First-principles data

Zn3Se2Te (I-4m2), +1% uniaxial strain parallel to [100] | DFT (PBEsol) | average electron effective mass 0.08 m_0